DFT results

Calculations on VSi<sub>2</sub> in Pnma with LAK yield an optical reflectivity at a wavelength of 589 nm of 42.81 %, an index of refraction at 589 nm of 4.067, an imaginary refractive index (589 nm) of 1.665, an index of refraction at 193 nm of 2.498 and an imaginary refractive index (193 nm) of 3.748. Experiment gives VSi2 (P6222) a refractive index of 3.849. Calculations on AlIn<sub>5</sub>N<sub>5</sub>As in P-6m2 with rev-vdW-DF2 yield an optical reflectivity at a wavelength of 589 nm of 36.75 %, an index of refraction at 589 nm of 3.243, an imaginary refractive index (589 nm) of 1.583, an index of refraction at 193 nm of 1.472 and an imaginary refractive index (193 nm) of 1.905. Calculations on ZrAg<sub>5</sub> in P4/mmm with TM yield an optical reflectivity at a wavelength of 589 nm of 74.03 %, an index of refraction at 589 nm of 1.309, an imaginary refractive index (589 nm) of 3.851, an index of refraction at 193 nm of 1.036 and an imaginary refractive index (193 nm) of 1.453. Calculations on TaV2C2 in Cmc21 with r2SCAN meta-GGA yield an optical reflectivity at a wavelength of 589 nm of 56.80 %, an index of refraction at 589 nm of 3.246, an imaginary refractive index (589 nm) of 3.468, an index of refraction at 193 nm of 2.201 and an imaginary refractive index (193 nm) of 2.414. Calculations on WHf<sub>3</sub>S<sub>4</sub>Se<sub>4</sub> in R3m with DFT (PBEsol) yield an optical reflectivity at a wavelength of 589 nm of 36.81 %, an index of refraction at 589 nm of 3.117, an imaginary refractive index (589 nm) of 1.668, an index of refraction at 193 nm of 2.214 and an imaginary refractive index (193 nm) of 1.934. With r2SCAN meta-GGA, we obtain for CaRhP in P4<sub>2</sub>/mmc (remark: doubtful) an optical reflectivity at a wavelength of 589 nm of 53.18 %, an index of refraction at 589 nm of 1.103 and an imaginary refractive index (589 nm) of 2.236. Calculations on Cu<sub>2</sub>HgSnS<sub>2</sub>Te<sub>2</sub> in Fmm2 with r2SCAN meta-GGA yield an optical reflectivity at a wavelength of 589 nm of 31.10 %, an index of refraction at 589 nm of 3.051, an imaginary refractive index (589 nm) of 1.141, an index of refraction at 193 nm of 1.747 and an imaginary refractive index (193 nm) of 1.825. Calculations on AgCuSe<sub>2</sub> in P2<sub>1</sub>/c with DFT (PBEsol) yield an optical reflectivity at a wavelength of 589 nm of 55.35 %, an index of refraction at 589 nm of 1.764, an imaginary refractive index (589 nm) of 2.857, an index of refraction at 193 nm of 1.447 and an imaginary refractive index (193 nm) of 1.826. With MVS, we obtain for PdIn2F5 in P4/mmm (remark: doubtful: the k-mesh, or the interpolation on it, may be too coarse) an optical reflectivity at a wavelength of 589 nm of 5.299 %, an index of refraction at 589 nm of 1.597 and an imaginary refractive index (589 nm) of 0.036. Calculations on L12 TiPt3 in Pm-3m (-3% uniaxial strain along [110], other dimensions held) with WC yield an optical reflectivity at a wavelength of 589 nm of 60.95 %, an index of refraction at 589 nm of 5.385, an imaginary refractive index (589 nm) of 3.793, an index of refraction at 193 nm of 1.298 and an imaginary refractive index (193 nm) of 1.911. Calculations on Fe6GaGe in P-6m2 (-3% biaxial strain in the (0001) plane) with r2SCAN meta-GGA yield an optical reflectivity at a wavelength of 589 nm of 59.15 %, an index of refraction at 589 nm of 3.163 and an index of refraction at 193 nm of 1.921. Calculations on Au3InSb2 in Cmcm (-1% uniaxial strain along [100]) with r2SCAN meta-GGA yield an optical reflectivity at a wavelength of 589 nm of 78.95 %, an index of refraction at 589 nm of 1.784, an imaginary refractive index (589 nm) of 5.114, an index of refraction at 193 nm of 1.007 and an imaginary refractive index (193 nm) of 1.837. Calculations on tetragonal perovskite SrMoO<sub>3</sub> with vdW-DF2 yield an optical reflectivity at a wavelength of 589 nm of 59.40 %, an index of refraction at 589 nm of 0.207, an imaginary refractive index (589 nm) of 0.763, an index of refraction at 193 nm of 2.143 and an imaginary refractive index (193 nm) of 0.757. Calculations on Nb<sub>3</sub>TiC<sub>2</sub>N<sub>2</sub> in P3m1 with r2SCAN meta-GGA yield an optical reflectivity at a wavelength of 589 nm of 41.80 %, an index of refraction at 589 nm of 3.637, an imaginary refractive index (589 nm) of 1.869, an index of refraction at 193 nm of 2.265 and an imaginary refractive index (193 nm) of 2.152. Calculations on RuNi<sub>8</sub> in I4/mmm with DFT (PBEsol) yield an optical reflectivity at a wavelength of 589 nm of 71.72 %, an index of refraction at 589 nm of 2.417, an imaginary refractive index (589 nm) of 4.744, an index of refraction at 193 nm of 1.185 and an imaginary refractive index (193 nm) of 2.118. With HSE06+BSE, we obtain for Tl<sub>2</sub>ZnF<sub>4</sub> in I4/mmm (biaxially strained by -1% in the (001) plane) an optical reflectivity at a wavelength of 589 nm of 12.02 % and an index of refraction at 589 nm of 2.062.